DFT results

compound; space group; case; theory; V/N [Å³ per atom]
GeAs2S2Te2; I-4m2; -; PBE; 24.1
ZnMgAsBr; R3m, No. 160; -; MACE-MPA-0 (machine-learned potential); 28.6
FeSi-type RuGe; -; -; PBE; 14.6
ordered In₀.₂Ga₀.₆Al₀.₂Sb; Imm2, No. 44; (001) plane strained biaxially by +1.2%; PBE+D4; 30.6